Computed values

When the reaction Rh(EtCp)(chd)* → Rh(cyclo[CH2CHCHCHCHCH])(EtCp)* + H* on Rh(211) precovered with 7.9 NH per nm² (1.78 nm² cell, chd: 1,3-cyclohexadiene) is calculated with RPBE//rev-vdW-DF2 (remark: it binds differently on the clean surface), the transition-state destabilisation relative to the clean surface, both energies referenced to the gas (positive = less stable) is 2.06 eV.

We ran hybrid DFT (HSE06) on Re_{Ga} in monoclinic Ga2O3 (Ga site, CN = 4 (O), d_avg = 1.84 Å, M = 0 μB (q = +4), 1 μB (q = +3), metastable at q = +3) (remark: one vibration describes it poorly; such barriers missed their lab check, and real ones can be far lower) and found that its E_b (Marcus), electron capture, q = +4 is 0.49 eV.

We ran DFT-PBEsol on a Cr adatom on Ru(10-10) and found that its shortest distance to an Ru atom at the most stable adsorption site is 2.48 Å, its perpendicular height over the clean surface's highest atom, in the most favorable site is 1.40 Å, its Bader charge at the lowest-energy site is 0.61 e and its absolute value of the Hirshfeld-projected spin moment on the adatom, most stable site is 2.92 μB.

When P42/nmc tetragonal HfO2, Sc on 6.25% of cation sites, compensating O vacancies on 1.56% of O sites (on a (111) polar-phase template at 0% epitaxial strain, in its own energetically favored orientation, one Hf30Sc2O63 quasirandom configuration) is calculated with HSE06 on r²SCAN+rVV10 geometries (remark: the same calculation in r2SCAN+rVV10 missed its lab check; the tetragonal cell is distorted, and is tetragonal only on average), the total energy relative to the ferroelectric orthorhombic (Pca2_1) film is 43.6 meV per formula unit.

When a Ga atom (bonded to 5 O; 3.43 Å from the defect) at interstitial H (charge +1; as a hydroxyl; nearest metals Zn at 2.5 Å, Zn at 2.5 Å, Zn at 2.5 Å, Zn at 2.8 Å and Zn at 2.8 Å) in amorphous Ga-Zn oxide (Ga:Zn = 1:2) is calculated with HSE06 on r²SCAN geometries (remark: such values missed their lab check; a learned potential made the glass), the C_Q(⁷¹Ga) is 16.6 MHz.

When the Mn_{Ti}-V_{Ti} complex in rock-salt NTi (minimum-energy geometry along the jump path) is calculated with RPBE (remark: a rival form or path lies close; not checked against measurements), the Ω_rel is -3.0 Å3.

We ran rev-vdW-DF2 on an ordered monolayer of the amine C6H7N (R-NH2 → RNH2*, R = phenyl) on adsorbate-free Ir(111) surface (3.93 molecules/nm², 2 per cell) (remark: not checked against measurements) and found that its substrate work function before coating is 5.79 eV.

When a bilayer of SnSSe (Se-Sn-S from the bottom) on GaSe in AbbA AbC stacking (stacking sequence read from the bottom up, capital letters denote anions, lattice-matched by strain) is calculated with optB86b-vdW (remark: not checked against measurements), the potential step (top vacuum minus bottom vacuum) is -404.1 mV.

When the S_{As}-V_{Ga} complex in zinc-blende AsGa (charge 0, spin 1, about Cs symmetry, nucleus: As with 3 Ga at 2.44 to 2.46 Å, with the most spin, mean of 2 alike) is calculated with DD-PBE0 on HSE06 geometries (remark: the ground state is unsure), the ⁷⁵As nuclear quadrupole coupling constant is 51.6 MHz and the N↑ − N↓ in the atom's Voronoi cell is 0.373 electrons.

When P migration by the interstitial mechanism in NiSi (space group Pnma) (at rest P takes a site of Si and pushes that atom out, at the highest saddle for diffusion in three dimensions, P next to 4 Si and 5 Ni, host Si displaced off the lattice sites) is calculated with DFT (r2SCAN), the Bader charge on P is -1.32 e and the volume of the P atom's Bader basin is 14.6 Å3.

We ran ωB97M-V/SMD//B3LYP-D4 on the aqueous cleavage of the Si-Si bond of SiH2-SiH2 in the ring SiH2(SiH2)4 (a cluster model of amorphous silicon) by water (3 additional explicit water molecules, pure water, direct pathway without an adduct) (remark: this method missed its lab check; the change with temperature is unreliable) and found that its ΔG‡(80 °C, largest rise from reactants or any earlier minimum) is 125.7 kJ/mol, its base-10 logarithm of the per-bond Eyring rate (s⁻¹) in neat water at 80 °C is -5.7, its ΔG‡(160 °C, largest rise from reactants or any earlier minimum) is 139.5 kJ/mol and its base-10 logarithm of the per-bond Eyring rate (s⁻¹) in neat water at 160 °C is -3.9.

We ran r²SCAN on HSE06 geometries on the S_{O}-F_{i} complex in α-quartz O2Si (charge 0, spin 1/2, about C1 symmetry, nucleus: O with 2 Si at 1.61 to 1.62 Å, 2.89 Å from the atom with the most spin) and found that its ¹⁷O C_Q is -4.71 MHz and its N↑ − N↓ in the atom's Voronoi cell is 0.038 electrons.

When the reaction Ni(tmeda)Cl* + Al(CH3)2Cl2* → Ni(tmeda)(CH3)Cl* + Al(CH3)Cl2* on Al-terminated NiAl(100) (tmeda: tetramethylethylenediamine) is calculated with harmonic transition-state theory on RPBE//rev-vdW-DF2 (remark: a bond is so stretched that an adsorbate may be little more than its pieces), the log10 of the site-normalized backward rate constant in s⁻¹ at unit coverages, 300 °C is -6.8.

We ran r²SCAN+rVV10 on an O atom (bonded to C; O-C 1.14 Å; one of 2 alike) of intact adsorbed Cr(CO)6 on hydroxylated monoclinic HfO2(-111), with 2.3 terminal OH and 2.3 bridging OH per nm² (coverage 0.76 per nm²) (remark: a bond of the surface opens) and found that its Δz above the uppermost heavy atom of the adsorbate-free surface is 4.0 Å.

When Si on Al's site at the Sb core of the 30° Shockley partial in AlSb (space group F-43m) (Burgers vector 1/6⟨112⟩, line along ⟨110⟩, glide plane (111), core structure: glide set, with its core atoms paired along the line, one defect per 17.5 Å of line) is calculated with HSE06 on r²SCAN geometries (remark: the same calculation in r2SCAN missed its lab check in Si; the core shifts or is rebuilt, so it depends on the defects' spacing; includes the potential of a charged line, which depends on the cell), the E_b to the dislocation (E_b > 0 attractive), E_F − E_VBM = 0.14 eV is 0.06 eV and the E_b to the dislocation (E_b > 0 attractive), E_F − E_VBM = 1.01 eV is 0.56 eV.

When one Cl atom on free-standing monolayer h-BN with a tetravacancy centred on a missing N (the N and its three neighbours) whose 6 edge atoms are O (at its landing site) is calculated with r²SCAN+rVV10, the distance from the midplane of the sheet is 2.49 Å, the Cl Bader charge is -0.13 e, the magnetic moment in the PAW sphere of Cl is 0.64 μB, the nearest-neighbour Cl(guest)–O(sheet) separation is 2.57 Å, the maximum displacement d_max of any atom in the sheet is 0.07 Å and the net spin moment is 1 μB.

We ran G0W0@ωB97X-D3(BJ)//ωB97X-D3(BJ) on gaseous WO2(OH)(OtBu) (name: (tert-butoxo)(hydroxo)dioxotungsten) (remark: not checked against measurements) and found that its ionization energy of occupied level 13, counted from the highest, degenerate levels grouped is 16.1 eV, its ionization energy of occupied level 14, counted from the highest, degenerate levels grouped is 16.8 eV, its ionization energy of occupied level 15, counted from the highest, degenerate levels grouped is 18.0 eV, its ionization energy of occupied level 16, counted from the highest, degenerate levels grouped is 19.2 eV, its ionization energy of occupied level 17, counted from the highest, degenerate levels grouped is 23.0 eV and its ionization energy of occupied level 18, counted from the highest, degenerate levels grouped is 25.5 eV.

We ran r²SCAN on HSE06 geometries on the Hf_{Al}-H_{i} complex in α-Al2O3 (+1 charge state, S = 1/2, symmetry close to C1) (remark: this charge is never the stable one) and found that its integrated spin density summed over all Al sites is 0.01 electrons, its integrated spin density summed over all H sites is 0.56 electrons, its integrated spin density summed over all Hf sites is 0.08 electrons and its integrated spin density summed over all O sites is 0.35 electrons.

When the B_{Al}-Ca_{Al} complex in wurtzite AlN (charge 0, spin 1/2, about Cs symmetry, nucleus: Al with 4 N at 1.88 to 1.90 Å, 4.59 Å from the atom with the most spin, mean of 2 alike) is calculated with hybrid DFT (HSE06) (remark: the isotropic part lacks core polarization), the smallest-magnitude principal component of A(²⁷Al) is 2.08 MHz, the principal ²⁷Al hyperfine coupling of second-largest magnitude is 2.10 MHz and the largest-magnitude principal value of the ²⁷Al hyperfine tensor is 5.51 MHz.

We ran DFT (r2SCAN) on an O atom (bonded to 4 Zn; 3.14 Å from the defect) at interstitial H (charge +1; as a hydroxyl; nearest metals Zn at 2.3 Å, Zn at 2.4 Å, Zn at 2.4 Å, Ga at 2.6 Å and Zn at 3.1 Å) in a-GaZnO (Ga:Zn = 1:5) (remark: not checked against measurements; a learned potential made the glass; includes a lasting rearrangement of the glass; without the cell's charged background, about 0.2 eV higher per unit of positive charge; with the core hole its sign may differ) and found that its O 1s binding energy shift in the initial-state approximation, relative to the O mean in the pristine film is -0.23 eV and its initial-state chemical shift of the O 1s XPS binding energy from the same atom's defect-free value is 0.18 eV.

When B diffusion along the Σ17 (530)[001] symmetric tilt grain boundary in bcc W is calculated with DFT (r2SCAN) (remark: this method missed its lab check), the segregation energy referenced to the solute's lowest-energy site in bulk W (negative values favor segregation) is -3.97 eV.

We ran r²SCAN-D4//ωB97X-D3(BJ) on vapor-phase HBr addition to MoO2Cl2 producing MoO(OH)BrCl2 (remark: not checked against measurements) and found that its ΔH of reaction at 298 K is -5.8 kJ/mol.

When an O atom (neighbours Zn at 1.89 Å (which has 4 O), Zn at 1.95 Å (4 O), Zn at 1.98 Å (4 O), Zn at 2.05 Å (4 O); 3.9 Å from the defect) at an O vacancy (charge +2; the missing O was bonded to 2 In and 2 Zn; nearest metals In at 2.2 Å, Zn at 2.2 Å, In at 2.4 Å, Zn at 2.5 Å and Zn at 3.2 Å) in amorphous In-Zn oxide (In:Zn = 1:5) is calculated with r²SCAN ΔSCF (remark: not checked against measurements; a learned potential made the glass; the structure isn't a minimum in HSE06; without the cell's charged background, about 0.2 eV higher per unit of positive charge), the O 1s BE shift vs. mean O BE of the defect-free film is 0.09 eV.

We ran PBEsol on HSE06 geometries on the B_{Ga}-Be_{i} complex in wurtzite GaN (charge +1, spin 1/2, about Cs symmetry, nucleus: Ga with 4 N at 1.93 to 1.95 Å, 4.81 Å from the atom with the most spin, mean of 2 alike) (remark: this charge is never the stable one; the isotropic part lacks core polarization) and found that its isotropic hf interaction constant a of ⁶⁹Ga is 57.5 MHz and its dipolar hyperfine coupling T(⁶⁹Ga) (A∥ = A_iso + 2T) is 2.07 MHz.

When γ-InSe (R3m) doped with P on 2% of the Se sites (3.4×10²⁰ cm⁻³) (layered bulk, q = 0 dopants in a periodic supercell, site adjacent to 3 In on the −z side of its layer, cell fixed at the host r2SCAN+rVV10 lattice, dopant site 3m, spin-orbit coupling not included) is calculated with LAK on r²SCAN+rVV10 geometries (remark: not checked against measurements; another form is close in energy, and other methods may prefer it), the E_VBM − E_F is 0.204 eV and the E_CBM − E_F is 1.298 eV.

We ran rev-vdW-DF2 on CHOH adsorbed on Mo(321) precovered with 2.4 (Cp) per nm² (1.67 nm² cell) (remark: the layer has a lower arrangement that the search missed) and found that its minimum bond length from adsorbed-species carbon to surface molybdenum is 2.14 Å, its minimum bond length from adsorbed-species oxygen to surface molybdenum is 2.37 Å, its intra-adsorbate C–H bond length is 1.13 Å, its intra-adsorbate C–O bond length is 1.46 Å and its intra-adsorbate O–H bond length is 1.00 Å.

When the H_{i}-H_{i} complex in rhombohedral AlLaO3 (space group R-3c) (defect charge of +2) is calculated with DFT (r2SCAN), the mean Bader charge per atom for 2 O atoms lying 3.4 Å from the defect center is -1.56 e.

When cleavage of SiH2I2* into SiHI2* + H* on a tetragonal MoSi2(112) slab terminated by Si and pre-covered by 2.4 (CH3)3CN per nm² (periodic surface cell of 1.65 square nanometres) is calculated with optB88-vdW//rev-vdW-DF2 (remark: not checked against measurements), the ΔE_rxn (species adsorbed separately) is -1.02 eV.

We ran rev-vdW-DF2//r²SCAN+rVV10 on the etch step (*N)2(*NH)Si(CH3) + HF(g) → (*N)2(*NH)SiF + CH4(g) (HF replacing CH3) on (0001) surface of β-Si3N4 terminated by NH2 (6.0 nm⁻²) and NH (6.0 nm⁻²) (lateral cell size: 1.50 nm²) (remark: not checked against measurements) and found that its energy change on adsorption of the intact reactant (negative if bound) is -0.74 eV, its ΔE (separated reactants → separated products) is -1.70 eV, its relative energy of the adsorbed product state (separated reactants = 0) is -1.83 eV and its desorption energy of the gas-phase product is 0.13 eV.

When an O vacancy with added S near the interface of orthorhombic Hf0.5Zr0.5O2(100) on amorphous SiO2 (0.3 Å into the orthorhombic Hf0.5Zr0.5O2 from interface 1) is calculated with HISS (remark: one site in one model; shallow levels aren't counted; the passivant doesn't stay bonded at the defect; the defect moves or rebonds away from this site; includes a wider rearrangement of the stack; a more oxidized form may be more stable; a charge that is stable in HSE06 wasn't tried in r2SCAN; its depth differs with its charge), the stable charge state with the Fermi level at the VBM of orthorhombic Hf0.5Zr0.5O2 is 6 e and the q_stable at E_F = E_CBM of orthorhombic Hf0.5Zr0.5O2 is -1 e.

When 4H-SiC (P63mc) with Tl on 6.25% of the Si sites (3.0×10²¹ cm⁻³) (periodic array of neutral dopants, site beside 4 C (hexagonal), at the undoped r2SCAN lattice, site symmetry 3m, no spin-orbit coupling) is calculated with TASK on r²SCAN geometries (remark: not checked against measurements; another form is close in energy, and other methods may prefer it; its carriers are neither clearly free nor bound; the conduction band edge is ill-defined), the shift due to doping of the lowest-lying minority-spin state of the split conduction band minimum (CBM) is -0.072 eV, the spectral weight (SW) of the lowest-energy minority-spin level arising from CBM splitting is 22 %, the ΔE on doping, 2nd-lowest split CBM level (minority spin) is 0.189 eV, the spectral weight of the second-lowest-energy component of the split conduction band minimum in the minority-spin channel is 29 %, the shift on doping of the third-lowest level of the split conduction band edge (minority spin) is 0.653 eV and the third-lowest split CB-edge level spectral weight, minority spin is 27 %.

When a Zn atom (with a share of the trapped electrons; neighbours O at 1.97, 1.98 and 2.06 Å; nearest metal In at 2.60 Å; 1.74 Å from the defect) at an O vacancy (charge 0; the missing O was bonded to 1 In and 2 Zn; nearest metals In at 1.3 Å, Zn at 1.7 Å, Zn at 2.7 Å, Zn at 2.8 Å and Zn at 3.2 Å) in amorphous In-Ga-Zn-O (In:Ga:Zn = 5:1:6) is calculated with HSE06 on r²SCAN geometries (remark: such values missed their lab check; a learned potential made the glass; includes a lasting rearrangement of the glass), the ⁶⁷Zn C_Q is 6.5 MHz and the η_Q is 0.57.